Simulation summary

gaseous InBr3(C2H4)⁺, doublet, cation of: tribromo(ethylene)indium; ωB97X-D3(BJ); smallest Br-In-C2H4 angle: 105 degrees; largest Br-In-C2H4 angle: 106 degrees